Computed values

| Formula | Case | Theory | Remark | Result |
|---|---|---|---|---|
| t-Hf<sub>0.5</sub>Zr<sub>0.5</sub>O<sub>2</sub> (112) slab in vacuum (P42/nmc, 8 cation layers) | hkl for a 3.6 × 3.6 × 5.2 Å cell, Hf/Zr planes alternating, 1 × (O → NH) per face per 37 Å² | r2SCAN+rVV10 | not checked against measurements; it may have no barrier to the lower form; sensitive to the arrangement of H; only metastable | average bond length of 3-fold coordinated O at the surface with the lower vacuum level 2.16 Å; Bader charge averaged over O sites bound to 3 cations on the face of lower vacuum level -1.33 e; average bond length of OH bonded to 2 cations on the surface with the lower vacuum level 2.30 Å; average Bader charge of OH bonded to 2 cations on the surface with the lower vacuum level -0.74 e |
| a free-standing (101) film of 8 cation layers cut from polar orthorhombic (Pca21) ZrO2 | polar axis c, 1×2 cell, with 3 × (F⁻ added on the positive face and O replaced by F on the negative face) per 74 Å² cell | r2SCAN+rVV10 | not checked against measurements | mean d(M–O_3c) at the P⁺ surface 2.15 Å; average Bader charge of 3-fold coordinated O on the positive polar surface -1.31 e |
| unsupported (011) thin film of polar orthorhombic HfO<sub>2</sub> (space group Pmn21) with a thickness of 5 metal-atom layers | indexed on a 3.4 × 5.1 × 3.8 Å cell, with 4 H2O taken up on each face per 43 Å² cell, faces named by its polarization as cut | r2SCAN+rVV10 | not checked against measurements; the film left that phase as it relaxed, and what it became depends on the search | mean d(M–O_3c) at the P⁺ surface 2.11 Å; average Bader charge of 3-fold coordinated O on the positive polar surface -1.31 e; mean d(M–O_4c) at the P⁺ surface 2.18 Å; average Bader charge of 4-fold coordinated O on the positive polar surface -1.35 e; avg. OH–cation bond length (OH bound to 1 cation, positive polar face) 2.12 Å; avg. Bader partial charge of OH (bound to 1 cation, positive polar surface) -0.70 e |